Compound & Case & Theory & Remark & Result \\
\hline
amorphous sp²-bonded BN & one NH3 molecule, at one cell's lowest site, centred 2.03 Å from the nearest atom of the undisturbed glass, closest contact N to B 1.53 Å, at rest & r2SCAN+rVV10 & the glass is a bond-switching model; bonds of the glass change; for the intact gas, which may also react with the glass & largest harmonic wavenumber of the guest species with the host immobilized 3380 cm-1; 2nd highest harmonic normal-mode frequency of the gas species with the glass network fixed 3290 cm-1; 3rd highest harmonic eigenfrequency of the guest with the glass immobilised 3130 cm-1; 4th highest harmonic normal-mode frequency of the gas species with the glass network fixed 1570 cm-1; 5th highest harmonic normal-mode frequency of the gas species with the glass network fixed 1560 cm-1; 6th highest harmonic normal-mode frequency of the gas species with the glass network fixed 1460 cm-1 \\
phosphosilicate glass with one P to eight Si (modelled as Si32P4O74) & one CH4 molecule, at one cell's lowest site, centred 2.99 Å from the nearest atom of the undisturbed glass, closest contact H to O 2.53 Å, at rest & r2SCAN+rVV10 & the glass is a bond-switching model & 13th highest harmonic normal-mode frequency of the gas species with the glass network fixed 160 cm-1; 14th highest harmonic normal-mode frequency of the gas species with the glass network fixed 130 cm-1; 15th highest harmonic normal-mode frequency of the gas species with the glass network fixed 110 cm-1 \\
a-SiO$_2$ after densification & one H2O molecule, at the saddle point of the hop through one cell's limiting aperture, a ring window of 10 Si and 10 O atoms, centered 1.91 Å from the closest atom of the undeformed glass, nearest contact H–O 1.69 Å & r2SCAN+rVV10 & the glass is a bond-switching model & largest harmonic wavenumber of the guest species with the host immobilized 3780 cm-1; 2nd highest harmonic normal-mode frequency of the gas species with the glass network fixed 3650 cm-1; 3rd highest harmonic eigenfrequency of the guest with the glass immobilised 1670 cm-1; 4th highest harmonic normal-mode frequency of the gas species with the glass network fixed 660 cm-1; 5th highest harmonic normal-mode frequency of the gas species with the glass network fixed 460 cm-1; 6th highest harmonic normal-mode frequency of the gas species with the glass network fixed 380 cm-1 \\
amorphous SiOCN with 11% H (modelled as Si40O40N18C10H14) & one Xe atom, at one cell's lowest site, centred 2.84 Å from the nearest atom of the undisturbed glass, closest contact Xe to H 2.87 Å, at rest & r2SCAN+rVV10 & the glass is a bond-switching model & largest harmonic wavenumber of the guest species with the host immobilized 60 cm-1; 2nd highest harmonic normal-mode frequency of the gas species with the glass network fixed 40 cm-1; 3rd highest harmonic eigenfrequency of the guest with the glass immobilised 20 cm-1 \\
hydrogenated amorphous silicon carbide (SiC:H) with 42% H (modelled as Si40C44H60) & one NO molecule, at one cell's bottleneck, centred 1.61 Å from the nearest atom of the undisturbed glass, closest contact N to H 1.92 Å, at the transition state & r2SCAN+rVV10 & the glass is a bond-switching model; the search can miss sites where the gas takes an electron or reacts; for the intact gas, which may also react with the glass & largest harmonic wavenumber of the guest species with the host immobilized 1880 cm-1; 2nd highest harmonic normal-mode frequency of the gas species with the glass network fixed 260 cm-1; 3rd highest harmonic eigenfrequency of the guest with the glass immobilised 240 cm-1; 4th highest harmonic normal-mode frequency of the gas species with the glass network fixed 200 cm-1; 5th highest harmonic normal-mode frequency of the gas species with the glass network fixed 160 cm-1 \\
organosilicate glass (SiCOH) with two methyl groups to three Si (modelled as Si27C18O45H54) & one HF molecule, at one cell's bottleneck, centred 1.94 Å from the nearest atom of the undisturbed glass, closest contact H to O 2.08 Å, at the transition state & r2SCAN+rVV10 & the glass is a bond-switching model; one of the path's saddles is unconfirmed, so the barrier may be too low; a lower path may be missing & largest harmonic wavenumber of the guest species with the host immobilized 3890 cm-1; 2nd highest harmonic normal-mode frequency of the gas species with the glass network fixed 540 cm-1; 3rd highest harmonic eigenfrequency of the guest with the glass immobilised 200 cm-1; 4th highest harmonic normal-mode frequency of the gas species with the glass network fixed 100 cm-1; 5th highest harmonic normal-mode frequency of the gas species with the glass network fixed 90 cm-1 \\
amorphous SiO_x (x = 1.75) in a supercell of composition Si$_{40}$O$_{70}$ & one Ar atom, energetically preferred site in one glass model, centered 3.17 Å from the nearest atom of the unperturbed network, closest approach Ar–O at 3.24 Å, guest at rest & r2SCAN+rVV10 & the glass is a bond-switching model & largest harmonic wavenumber of the guest species with the host immobilized 70 cm-1; 2nd highest harmonic normal-mode frequency of the gas species with the glass network fixed 60 cm-1; 3rd highest harmonic eigenfrequency of the guest with the glass immobilised 50 cm-1 \\
Si$_{30}$B$_8$O$_{72}$ model of borosilicate glass with four B for every 15 Si & one Ar atom, energetically preferred site in one glass model, centered 3.3 Å from the nearest atom of the unperturbed network, closest approach Ar–B at 3.33 Å, guest at rest & r2SCAN+rVV10 & the glass is a bond-switching model & largest harmonic wavenumber of the guest species with the host immobilized 60 cm-1; 2nd highest harmonic normal-mode frequency of the gas species with the glass network fixed 40 cm-1; 3rd highest harmonic eigenfrequency of the guest with the glass immobilised 30 cm-1 \\
Si$_3$N$_4$ in the amorphous state & one Ne atom, energetically preferred site in one glass model, centered 2.43 Å from the nearest atom of the unperturbed network, closest approach Ne–N at 2.50 Å, guest at rest & r2SCAN+rVV10 & a learned potential made the glass & largest harmonic wavenumber of the guest species with the host immobilized 240 cm-1; 2nd highest harmonic normal-mode frequency of the gas species with the glass network fixed 180 cm-1; 3rd highest harmonic eigenfrequency of the guest with the glass immobilised 90 cm-1 \\
TiO$_2$ in the amorphous state & one H2O molecule, at the saddle point of the hop through one cell's limiting aperture, a ring window of 5 Ti and 5 O atoms, centered 1.6 Å from the closest atom of the undeformed glass, nearest contact H–O 1.48 Å & r2SCAN+rVV10 & a learned potential made the glass; bonds of the glass change; for the intact gas, which may also react with the glass; a lower path may be missing & largest harmonic wavenumber of the guest species with the host immobilized 3060 cm-1; 2nd highest harmonic normal-mode frequency of the gas species with the glass network fixed 3020 cm-1; 3rd highest harmonic eigenfrequency of the guest with the glass immobilised 1600 cm-1; 4th highest harmonic normal-mode frequency of the gas species with the glass network fixed 940 cm-1; 5th highest harmonic normal-mode frequency of the gas species with the glass network fixed 770 cm-1; 6th highest harmonic normal-mode frequency of the gas species with the glass network fixed 710 cm-1 \\
HfSiO$_4$ in the amorphous state & one H2O molecule, TS geometry, bottleneck site of one supercell, within a ring formed by 2 Hf, 5 Si and 7 O atoms, centred 1.46 Å from the closest atom of the undistorted network, shortest contact H···O = 1.60 Å & r2SCAN+rVV10 & a learned potential made the glass; for the intact gas, which may also react with the glass; a lower path may be missing & 7th highest harmonic normal-mode frequency of the gas species with the glass network fixed 360 cm-1; 8th highest harmonic normal-mode frequency of the gas species with the glass network fixed 300 cm-1 \\
amorphous SiBCN (hydrogen content 8 at.%, cell composition Si$_{28}$B$_{24}$N$_{54}$C$_8$H$_{10}$) & one H2O molecule, energetically preferred site in one glass model, centered 1.89 Å from the nearest atom of the unperturbed network, closest approach O–B at 1.59 Å, guest at rest & r2SCAN+rVV10 & the glass is a bond-switching model; for the intact gas, which may also react with the glass & 7th highest harmonic normal-mode frequency of the gas species with the glass network fixed 480 cm-1; 8th highest harmonic normal-mode frequency of the gas species with the glass network fixed 370 cm-1; 9th highest harmonic normal-mode frequency of the gas species with the glass network fixed 300 cm-1 \\
fluorine-doped silicate glass (SiOF) with 7 at% F (Si$_{36}$F$_8$O$_{68}$ supercell) & one NO molecule, energetically preferred site in one glass model, centered 3.12 Å from the nearest atom of the unperturbed network, closest approach N–O at 2.91 Å, guest at rest & r2SCAN+rVV10 & the glass is a bond-switching model; the search can miss sites where the gas takes an electron or reacts & largest harmonic wavenumber of the guest species with the host immobilized 1990 cm-1; 2nd highest harmonic normal-mode frequency of the gas species with the glass network fixed 130 cm-1; 3rd highest harmonic eigenfrequency of the guest with the glass immobilised 80 cm-1; 4th highest harmonic normal-mode frequency of the gas species with the glass network fixed 70 cm-1; 5th highest harmonic normal-mode frequency of the gas species with the glass network fixed 50 cm-1; 6th highest harmonic normal-mode frequency of the gas species with the glass network fixed 50 cm-1 \\
organosilica glass (SiCOH) with Si:CH3 = 3:1 (model composition Si$_{30}$C$_{10}$O$_{55}$H$_{30}$) & one CH4 molecule, TS structure, migration bottleneck in one model cell, d(center–nearest atom) = 1.69 Å in the pristine glass, shortest contact r(H···H) = 1.99 Å & r2SCAN+rVV10 & the glass is a bond-switching model; a lower path may be missing & largest harmonic wavenumber of the guest species with the host immobilized 3200 cm-1; 2nd highest harmonic normal-mode frequency of the gas species with the glass network fixed 3190 cm-1; 3rd highest harmonic eigenfrequency of the guest with the glass immobilised 3140 cm-1; 4th highest harmonic normal-mode frequency of the gas species with the glass network fixed 3030 cm-1; 5th highest harmonic normal-mode frequency of the gas species with the glass network fixed 1560 cm-1; 6th highest harmonic normal-mode frequency of the gas species with the glass network fixed 1550 cm-1 \\
hydrogen-free a-SiOC containing 9 at.% carbon (Si$_{42}$C$_{10}$O$_{64}$ cell) & one triplet O2 molecule, site of lowest insertion energy in one supercell, nearest atom of the unperturbed glass 3.04 Å from its center, tightest contact O–O 3.07 Å, thermal motion neglected & r2SCAN+rVV10 & the glass is a bond-switching model; the search can miss sites where the gas takes an electron or reacts & largest harmonic wavenumber of the guest species with the host immobilized 1630 cm-1; 2nd highest harmonic normal-mode frequency of the gas species with the glass network fixed 110 cm-1; 3rd highest harmonic eigenfrequency of the guest with the glass immobilised 80 cm-1; 4th highest harmonic normal-mode frequency of the gas species with the glass network fixed 60 cm-1; 5th highest harmonic normal-mode frequency of the gas species with the glass network fixed 40 cm-1 \\
BPSG with an atomic ratio B:P:Si = 3:2:14 (modeled as Si$_{28}$B$_6$P$_4$O$_{75}$) & one triplet O2 molecule, site of lowest insertion energy in one supercell, nearest atom of the unperturbed glass 3.01 Å from its center, tightest contact O–O 2.91 Å, thermal motion neglected & r2SCAN+rVV10 & the glass is a bond-switching model; the search can miss sites where the gas takes an electron or reacts & largest harmonic wavenumber of the guest species with the host immobilized 1640 cm-1; 2nd highest harmonic normal-mode frequency of the gas species with the glass network fixed 120 cm-1; 3rd highest harmonic eigenfrequency of the guest with the glass immobilised 110 cm-1; 4th highest harmonic normal-mode frequency of the gas species with the glass network fixed 100 cm-1; 5th highest harmonic normal-mode frequency of the gas species with the glass network fixed 80 cm-1; 6th highest harmonic normal-mode frequency of the gas species with the glass network fixed 70 cm-1 \\
non-crystalline SiO$_2$ with 1 mol of OH per 6 mol of Si (simulation cell Si$_{36}$O$_{75}$H$_6$) & one H2O molecule, at the saddle point of the hop through one cell's limiting aperture, a ring window of 7 Si and 7 O atoms, centered 2.25 Å from the closest atom of the undeformed glass, nearest contact H–O 1.62 Å & r2SCAN+rVV10 & the glass is a bond-switching model; a lower path may be missing & 7th highest harmonic normal-mode frequency of the gas species with the glass network fixed 390 cm-1; 8th highest harmonic normal-mode frequency of the gas species with the glass network fixed 300 cm-1 \\
Si$_2$N$_2$O in the amorphous state & one Ar atom, at one cell's bottleneck, in a ring of 5 Si, 4 N and 1 O atoms, centred 2.05 Å from the nearest atom of the undisturbed glass, closest contact Ar to Si 2.43 Å, at the transition state & r2SCAN+rVV10 & a learned potential made the glass & largest harmonic wavenumber of the guest species with the host immobilized 380 cm-1; 2nd highest harmonic normal-mode frequency of the gas species with the glass network fixed 300 cm-1 \\
Al$_2$SiO$_5$ in the amorphous state & one H2O molecule, energetically preferred site in one glass model, centered 2.22 Å from the nearest atom of the unperturbed network, closest approach H–O at 1.71 Å, guest at rest & r2SCAN+rVV10 & a learned potential made the glass; for the intact gas, which may also react with the glass & 7th highest harmonic normal-mode frequency of the gas species with the glass network fixed 410 cm-1; 8th highest harmonic normal-mode frequency of the gas species with the glass network fixed 380 cm-1; 9th highest harmonic normal-mode frequency of the gas species with the glass network fixed 290 cm-1 \\
a-Si:H with 10 at.% H (H$_{12}$Si$_{108}$ model) & one H2O molecule, site of lowest insertion energy in one supercell, nearest atom of the unperturbed glass 2.54 Å from its center, tightest contact H–H 1.83 Å, thermal motion neglected & r2SCAN+rVV10 & a learned potential made the glass; for the intact gas, which may also react with the glass & 7th highest harmonic normal-mode frequency of the gas species with the glass network fixed 290 cm-1; 8th highest harmonic normal-mode frequency of the gas species with the glass network fixed 160 cm-1; 9th highest harmonic normal-mode frequency of the gas species with the glass network fixed 140 cm-1 \\
Si$_4$O$_5$N$_2$ in the amorphous state & one Kr atom, energetically preferred site in one glass model, centered 2.86 Å from the nearest atom of the unperturbed network, closest approach Kr–O at 2.96 Å, guest at rest & r2SCAN+rVV10 & a learned potential made the glass & largest harmonic wavenumber of the guest species with the host immobilized 110 cm-1; 2nd highest harmonic normal-mode frequency of the gas species with the glass network fixed 80 cm-1; 3rd highest harmonic eigenfrequency of the guest with the glass immobilised 50 cm-1 \\
Si$_{32}$C$_{16}$O$_{48}$H$_{32}$ model of organosilicate glass (SiCOH) in which one bridge in four is CH$_2$ & one CO molecule, energetically preferred site in one glass model, centered 3.26 Å from the nearest atom of the unperturbed network, closest approach O–H at 3.07 Å, guest at rest & r2SCAN+rVV10 & the glass is a bond-switching model & largest harmonic wavenumber of the guest species with the host immobilized 2180 cm-1; 2nd highest harmonic normal-mode frequency of the gas species with the glass network fixed 100 cm-1; 3rd highest harmonic eigenfrequency of the guest with the glass immobilised 60 cm-1; 4th highest harmonic normal-mode frequency of the gas species with the glass network fixed 50 cm-1; 5th highest harmonic normal-mode frequency of the gas species with the glass network fixed 30 cm-1 \\
a-C:H network whose H atomic fraction is 36% (represented by C$_{96}$H$_{54}$) & one NH3 molecule, site of lowest insertion energy in one supercell, nearest atom of the unperturbed glass 2.67 Å from its center, tightest contact H–H 2.36 Å, thermal motion neglected & r2SCAN+rVV10 & the glass is a bond-switching model; for the intact gas, which may also react with the glass & largest harmonic wavenumber of the guest species with the host immobilized 3540 cm-1; 2nd highest harmonic normal-mode frequency of the gas species with the glass network fixed 3540 cm-1; 3rd highest harmonic eigenfrequency of the guest with the glass immobilised 3410 cm-1; 4th highest harmonic normal-mode frequency of the gas species with the glass network fixed 1630 cm-1; 5th highest harmonic normal-mode frequency of the gas species with the glass network fixed 1630 cm-1; 6th highest harmonic normal-mode frequency of the gas species with the glass network fixed 1020 cm-1 \\
hydrogenated amorphous silicon nitride (a-SiN:H, 20 at.% H, Si$_{44}$N$_{62}$H$_{26}$ supercell) & one CO2 molecule, energetically preferred site in one glass model, centered 1.74 Å from the nearest atom of the unperturbed network, closest approach O–H at 1.97 Å, guest at rest & r2SCAN+rVV10 & the glass is a bond-switching model; for the intact gas, which may also react with the glass & 7th highest harmonic normal-mode frequency of the gas species with the glass network fixed 170 cm-1; 8th highest harmonic normal-mode frequency of the gas species with the glass network fixed 150 cm-1; 9th highest harmonic normal-mode frequency of the gas species with the glass network fixed 70 cm-1 \\